Compound	Symmetry	Case	Method	Result
BSe	-	two-dimensional crystal, two layers, turned 180°, Se over B	r2SCAN+rVV10	E_vac − E_CBM 3.12 eV
Nb₂Fe	I4/mmm, no. 139	-	GGA-PBEsol	volume 15.2 Å3/atom